Simulation summary

r2SCAN predicts that rhombohedral Ti₂Hf₂CaSr₂BaO₁₂ (No. 160) has a theoretical band gap of 2.97 eV.